Q: What does r²SCAN+U+rVV10 give for In2CrF4 in P2/m?
A: The states at the Fermi level is 0.12 per eV per atom.

Q: What does r²SCAN give for tetragonal TaPdGa in I4mm?
A: The states at the Fermi level is 0.37 per eV per atom.

Task: estimate the r²SCAN result for MgAu2Ga in P63/mmc.
Answer: states at the Fermi level 0.21 per eV per atom

Q: What does r²SCAN give for ScHf2Cu4Si4 in Immm?
A: The states at the Fermi level is 0.32 per eV per atom.

Task: estimate the r²SCAN result for monoclinic Y₂Cu₃Zn in Cm.
Answer: states at the Fermi level 0.64 per eV per atom

Task: estimate the r²SCAN result for rhombohedral Ba₂Pt₆SiP in R3̄m.
Answer: states at the Fermi level 0.37 per eV per atom

Task: estimate the r²SCAN result for monoclinic MnNi₈Al₂ in C2/m.
Answer: states at the Fermi level 0.65 per eV per atom

Q: What does r²SCAN give for Ba2Mg3 in Fdd2?
A: The states at the Fermi level is 0.91 per eV per atom.

Task: estimate the r²SCAN result for orthorhombic RhBi in Pnma.
Answer: states at the Fermi level 0.45 per eV per atom

Task: estimate the r²SCAN+rVV10 result for triclinic Ta₂Te₃S in P1̄.
Answer: states at the Fermi level 0.36 per eV per atom

Q: What does r²SCAN give for orthorhombic Sr₄Ru₃O₁₂ in Pmn2₁?
A: The states at the Fermi level is 0.28 per eV per atom.

Q: What does r²SCAN give for tetragonal Zr₂NbZn in P4/mmm?
A: The states at the Fermi level is 1.07 per eV per atom.

Q: What does r²SCAN give for LiSrGa in I4/mmm?
A: The states at the Fermi level is 0.32 per eV per atom.

Task: estimate the r²SCAN result for monoclinic Eu₂P₃O₁₀ in Cm.
Answer: states at the Fermi level 0.74 per eV per atom

Task: estimate the r²SCAN result for tetragonal Ca₂Pd₂Au₅In in P4/mbm.
Answer: states at the Fermi level 0.29 per eV per atom

Task: estimate the r²SCAN result for orthorhombic Sr₂Pt₅Si₄ in Fmmm.
Answer: states at the Fermi level 0.44 per eV per atom

Q: What does r²SCAN give for tetragonal Zr₂PdGe₂ in P4/mbm?
A: The states at the Fermi level is 0.54 per eV per atom.

Q: What does r²SCAN give for tetragonal Ni₁₅ZnSn₄ in P4/mmm?
A: The states at the Fermi level is 0.62 per eV per atom.

Task: estimate the r²SCAN result for orthorhombic HfTi₅In₆ in Immm.
Answer: states at the Fermi level 0.43 per eV per atom

Task: estimate the r²SCAN result for monoclinic Zr₆As₂S in C2/m.
Answer: states at the Fermi level 0.71 per eV per atom

Task: estimate the r²SCAN+rVV10 result for rhombohedral La₈SnBi₃Te₄ in R3̄m.
Answer: states at the Fermi level 0.43 per eV per atom

Task: estimate the r²SCAN result for cubic MoCr₄Ga in F4̄3m.
Answer: states at the Fermi level 0.56 per eV per atom

Task: estimate the r²SCAN result for CoNi2 in Immm.
Answer: states at the Fermi level 0.75 per eV per atom

Task: estimate the r²SCAN result for monoclinic ScCrFe in C2/m.
Answer: states at the Fermi level 0.66 per eV per atom